{"compound": "trigonal ordered ZnS0.5Se0.5", "space_group": "P3m1, #156", "system": "(0001) plane strained biaxially by +2%, remaining dimensions unchanged", "method": "r²SCAN", "remark": "without LO-TO splitting", "ω_max(Γ) [cm⁻¹]": 292}
{"compound": "hexagonal LaMn2Li3", "space_group": "P6/mmm, #191", "method": "GGA-PBEsol", "remark": "not the ground state", "ρ [g/cm3]": 3.994, "avg. NN distance r_NN [Å]": 2.742, "cell parameter a [Å]": 5.197, "c-axis lattice parameter [Å]": 4.792, "⟨d⟩ from the Li site to its 8 NNs [Å]": 2.713}
{"compound": "trigonal VMoS2Se2", "space_group": "P3m1, #156", "method": "PBE+D3(BJ)", "enthalpy of formation [eV/atom]": -0.84}
{"compound": "trigonal BeZn3Te4", "space_group": "P3m1, #156", "system": "+5.4% shear, axes [1-100] and [0001]", "method": "r²SCAN", "strain energy [meV/atom]": 5.712, "shear stress [GPa]": 1.250}